orthorhombic WRh2 (space group #71) by PBEsol -> atomic volume 14.1 Å³/atom
rhombohedral YZrCo3Al (space group #160) by vdW-DF-cx -> atomic volume 14.7 Å³/atom